{"compound": "GeNi2V", "system": "(010) slab, about 8 Å thick, orientation given in the ordered crystal's axes, with platinum in place of the outermost nickel", "method": "r²SCAN", "density of states N(E) averaged over approximately EF ± 0.2 eV [states/eV per atom]": 0.667}
{"compound": "(11-20) hexagonal gadolinium oxysulfide surface", "space_group": "P-3m1", "system": "t_film = 3.8 Å", "method": "r²SCAN", "electron affinity χ [eV]": 2.1}
{"compound": "(11-20) AuGaHf4N2 surface", "space_group": "P-6m2", "system": "t_film = 8.0 Å", "method": "r2SCAN+SOC", "E_vac − EF [eV]": 3.4}
{"compound": "(110) C2N3Zr5 surface", "space_group": "I4/mmm", "system": "t_film = 6.9 Å", "method": "PBEsol", "calculated electronic band gap [eV]": 0.0}
{"compound": "(11-20) AlGaLaPd surface", "space_group": "R3m", "system": "t_film = 4.2 Å", "method": "PBEsol", "surface energy γ [J/m²]": 1.3}
{"compound": "Pt3RhSc3", "space_group": "R-3", "method": "HSE06", "remark": "doubtful: it includes the strain energy of another functional's geometry", "E_f [eV/atom]": -1.3}
{"compound": "AgAs3Ca2Cu4", "space_group": "P-4m2", "system": "neutral missing Ca atom (v(Ca)), relative to the pure elements, supercell of 30 atoms", "method": "r²SCAN", "E_form [eV]": 3.3}
{"compound": "Cd3Se4TeZn2", "space_group": "R3m", "system": "neutral missing Zn atom (v(Zn)) (next to 3 Se and 1 Te), relative to the pure elements, supercell of 40 atoms", "method": "r²SCAN", "remark": "doubtful", "E_form [eV]": 2.6}
{"compound": "Au7In2Ga2", "space_group": "C2/m", "method": "r²SCAN", "remark": "doubtful: it relaxed to a cell whose proportions differ from the given one's by over 8%", "Debye temperature from elastic constants [K]": 162.4}
{"compound": "CSe3Ta3", "system": "neutral missing Ta atom (v(Ta)) in a sheet, 28-site supercell", "method": "HSE06", "remark": "doubtful", "E_vac − EF [eV]": 5.1}
{"compound": "MgNiP", "space_group": "P63/mmc", "system": "P-site S (S(P)), 1 out of 8", "method": "PBEsol", "density of states N(E) averaged over approximately EF ± 0.4 eV [states/eV per atom]": 0.442}
{"compound": "Ba2CI2N2", "space_group": "C2/m", "system": "neutral C on the I site (C(I)), relative to the pure elements, supercell of 28 atoms", "method": "PBEsol", "E_form [eV]": 7.8}
{"compound": "(101) As2CsRu2 surface", "space_group": "I4/mmm", "system": "t_film = 11.6 Å", "method": "PBEsol", "density of states N(E) averaged over approximately EF ± 0.2 eV [states/eV per atom]": 0.763}
{"compound": "(100) Ir5Pt surface", "space_group": "Cmmm", "system": "t_film = 7.7 Å", "method": "rev-vdW-DF2", "E_vac − EF [eV]": 5.9}
{"compound": "Nb2Sn3", "space_group": "Cmce", "system": "(110) surface, 11.2 Å film", "method": "HSE03", "remark": "doubtful: it includes the strain energy of another functional's geometry", "surface energy γ [J/m²]": 1.1}
{"compound": "AgF6Ti", "space_group": "P-1", "system": "neutral Cu interstitial (Cu(i)), 32-site supercell", "method": "HSE06", "remark": "doubtful", "calculated widest DOS gap near the Fermi level EF [eV]": 2.001, "total spin magnetic moment of the cell [μ_B]": 1}
{"compound": "SrAuZn2Sn", "space_group": "I4mm", "system": "(100) surface, 4.4 Å film", "method": "PBEsol", "density of states N(E) averaged over approximately EF ± 0.2 eV [states/eV per atom]": 0.430}
{"compound": "stannite-type Cu2SiTe4Zn", "method": "HSE06", "calculated widest DOS gap near the Fermi level EF [eV]": 1.047, "calculated HOMO-LUMO gap [eV]": 1.047, "experimental value": "band gap = 1.47 eV (stannite, 300 K, direct)"}
{"compound": "RhCu2Al3", "space_group": "P4/mmm", "system": "Si substituting for Al (next to 6 Al, 4 Cu and 4 Rh), 1 in 12", "method": "optB86b-vdW", "remark": "doubtful: it includes the strain energy of another functional's geometry", "substitution energy E_sub [eV]": 1.0}
{"compound": "CdF7TlZr", "space_group": "Cmcm", "system": "neutral missing Tl atom (v(Tl)), 40-site supercell", "method": "LDA", "total spin magnetic moment of the cell [μ_B]": 1, "largest local magnetic moment (spin contribution) [μ_B]": 0.555}
{"compound": "Ga5In3P8", "space_group": "Cm", "system": "Ga-site Si (Si(Ga)) (site 2 of 5), 1 out of 15", "method": "r²SCAN", "lattice constant a [Å]": 6.904, "length of lattice vector b [Å]": 3.977, "unit-cell edge length c [Å]": 26.05, "average nearest-neighbor distance at the 4-coordinate dopant site [Å]": 2.314, "volume change per atom [%]": -0.019}
{"compound": "Sr5Bi2O2", "space_group": "P4/mmm", "system": "Ca substituting for Sr (14-fold site), 1 in 20", "method": "HLE16", "calculated widest DOS gap near the Fermi level EF [eV]": 0.990, "calculated HOMO-LUMO gap [eV]": 0.990}
{"compound": "Be2CdS2Se", "space_group": "Cc", "method": "r²SCAN", "energy of mixing ΔE_mix (reference states: CdBe2S3 and CdBe2Se3, both in space group Cc) [meV/atom]": 17.52}
{"compound": "Au4InBi", "space_group": "Cmcm", "method": "r2SCAN+SOC", "remark": "doubtful: it includes the strain energy of another functional's geometry", "E_f [eV/atom]": 0.0}
{"compound": "Ge3Si", "space_group": "R-3", "system": "neutral missing Si atom (v(Si)), 64-site supercell", "method": "r²SCAN", "mean outward NN displacement Δr around the defect [Å]": -0.410, "maximum change in position of a host atom [Å]": 1.138}
{"compound": "(100) BaCaGe surface", "space_group": "Pnma", "system": "t_film = 12.7 Å", "method": "r²SCAN", "surface energy γ [J/m²]": 0.9}
{"compound": "ZnO2", "space_group": "Pa-3", "system": "(001) surface, 9.8 Å film", "method": "PBEsol+U", "remark": "doubtful: it includes the strain energy of another functional's geometry", "surface energy γ [J/m²]": 0.7}
{"compound": "Ti8C3N5", "space_group": "P-1", "system": "neutral N-on-C antisite (site 2 of 2), 32-atom cell", "method": "r2SCAN+rVV10", "density of states N(E) averaged over approximately EF ± 0.4 eV [states/eV per atom]": 0.343}
{"compound": "(110) C4Mo3Ta3 surface", "space_group": "P4mm", "system": "t_film = 6.6 Å", "method": "r²SCAN", "⟨dNN⟩ [Å]": 2.092, "film thickness (nucleus to nucleus) [Å]": 4.684, "smallest interatomic separation [Å]": 1.991}
{"compound": "AuHgS", "space_group": "C2/m", "method": "EV93", "calculated smallest direct gap [eV]": 1.066}
{"compound": "Fe3MnNi3", "space_group": "R3m", "system": "Ni-site Co (Co(Ni)) (site 1 of 3), 16.7% Co doping", "method": "r²SCAN", "density of states N(E) averaged over approximately EF ± 0.4 eV [states/eV per atom]": 0.977, "spin polarization near the Fermi level [%]": -39.47, "total spin magnetic moment of the cell [μ_B]": 26.2, "largest local magnetic moment (spin contribution) [μ_B]": 2.711}
{"compound": "In3Ir2Mg3Rh", "space_group": "P-62m", "method": "r2SCAN+SOC", "density of states N(E) averaged over approximately EF ± 0.4 eV [states/eV per atom]": 0.404}